Calculated properties

amorphous InGaZnO4, O atom (bonded to 2 In and 2 Ga; 3.39 Å from the defect) at interstitial H (charge +1; as a hydroxyl; nearest metals Zn at 2.5 Å, Ga at 2.5 Å, In at 2.6 Å, Zn at 2.6 Å and In at 2.9 Å) by LAK on r2SCAN geometries (remark: such values missed their lab check; a learned potential made the glass; includes a lasting rearrangement of the glass) => quadrupole coupling C_Q of ¹⁷O 1.48 MHz